Crystal & Space group & Case & Functional & Remark & Result \\
\hline
Au (gold) & Fm-3m & free-standing [100] NW (diameter 0.57 nm), 6 atoms per repeat, 300 K, current along the wire & PBEsol + non-self-consistent spin-orbit coupling on rescaled r²SCAN geometries & not checked against measurements; partly reconstructed from the ideal cut & ballistic conductance (Fermi level shifted by -0.2 eV) 3.93 G₀; ballistic conductance (Fermi level shifted by -0.1 eV) 3.30 G₀; ballistic conductance (Fermi level shifted by +0.1 eV) 3.00 G₀; ballistic conductance (Fermi level shifted by +0.2 eV) 3.00 G₀ \\
atomic F on the Al-terminated θ-CuAl2(001) surface & - & the most weakly bound atom of an adsorbed layer of 9.6 F atoms/nm² (7 per cell), with the others left on the surface, most stable site & rev-vdW-DF2 & the layer reconstructs the surface, and other reconstructions may be lower & vibrational frequency of F in the fixed host (lowest of three modes) 156 cm⁻¹; vibrational frequency of F in the fixed host (middle of three modes) 294 cm⁻¹; vibrational frequency of F in the fixed host (highest of three modes) 464 cm⁻¹ \\
vacancy-compensated Zn-doped zinc-blende Al0.75Sc0.25N (12.5% of cation sites substituted, 4.17% of N sites vacant) & - & stress-free, one quasi-random Al30Sc12Zn6N46 cell & r²SCAN+rVV10 & the same calculation in HSE06 missed its lab check & calculated band gap (counting any defect levels) 1.20 eV \\
CCN* → C2* + N* on Ir(111) & - & - & r²SCAN+rVV10//rev-vdW-DF2 & not checked against measurements & reaction energy (each species adsorbed separately) 0.36 eV \\
clean (110) facet of W & - & reaction SiH2(NEt2)2 → SiH(NEt2)2* + H* (SiH2(NEt2)2 = bis(diethylamino)silane), 1.13 nm² cell, gas at 10 Pa & transition-state theory on optB88-vdW//r²SCAN+rVV10 & r2SCAN+rVV10 missed its lab check on sticking probabilities & log10 of the reverse rate constant in s⁻¹ (250 °C) 10.1; log10 of the reaction probability per collision (250 °C) 0.0 \\
Mo(C6H6)2 on clean Ta-terminated θ-TaN(0001) & - & coverage 1.12 per nm², intact & r²SCAN+rVV10 & partly dissociated, with a bond stretched by over 18%; the surface is metastable, as it has a lower form & net Bader charge on the adsorbate -2.16 e; work function change on adsorption -2.25 eV \\
Mo3Si (trimolybdenum silicide) & Pm-3n & off-center substitutional F at the Si site & r2SCAN & not checked against measurements & formation energy relative to that of F's most stable site (extreme Mo-rich limit, where a native defect costs no energy) 0.00 eV; formation energy relative to that of F's most stable site (extreme Si-rich limit, where a native defect costs no energy) 3.03 eV; formation energy relative to that of F's most stable site (chemical potentials midway between their two extremes) 1.08 eV \\
perovskite compound CaZrO3 & - & (111) film at -2% biaxial strain, space group P21/c, pseudocubic axes a ≤ b ≤ c, single domain at 0 K and fixed strain & r²SCAN+rVV10 with PBEsol's Born charges and ε∞ & not checked against measurements & permittivity between fields of ±1 MV/cm (normal to the film) 36.3; polarization induced by 1 MV/cm (normal to the film) 3.13 μC/cm²; energy density stored at 1 MV/cm (normal to the film) 1.56 J/cm³ \\
gas-phase DEA pathway of H2SO4 with SO2(OH)⁻ as the ionic fragment and OH as the neutral fragment & - & parent molecule: sulfuric acid & r²SCAN-D4//ωB97X-D3(BJ) & not checked against measurements & thermochemical threshold energy at 0 K 0.64 eV \\
amorphous indium gallium zinc oxide with an atomic ratio of In:Ga:Zn = 1:3:2 & - & 36 Ga atoms, defect-free, quenched sample 2 & HSE06 on r²SCAN geometries & such values missed their lab check; a learned potential made the glass & mean size of the quadrupole coupling C_Q of ⁷¹Ga (over all) 16.7 MHz; mean size of the quadrupole coupling C_Q of ⁷¹Ga (over the 31 bonded to 4 O) 15.7 MHz; mean size of the quadrupole coupling C_Q of ⁷¹Ga (over the 5 bonded to 5 O) 23.1 MHz \\
gallium aluminum nitride GaAl7N8 & Cm & Ti_Al, an ordered alloy, on the 4b site with 4 N neighbours at a mean 1.89 Å & r²SCAN with HSE06 band edges & less sure for a partly filled d or f shell; the host's gap may be too narrow; this method missed its lab check & transition level above valence band (+1/0) 3.83 eV; transition level below conduction band (+1/0) 1.39 eV; transition level above valence band (0/-1) 4.96 eV; transition level below conduction band (0/-1) 0.27 eV \\
gaseous NiCl(SMe2) & - & name: chloro(dimethyl sulfide)nickel & ωB97M-V//ωB97X-D3(BJ) & not checked against measurements & adiabatic electron affinity 0.43 eV \\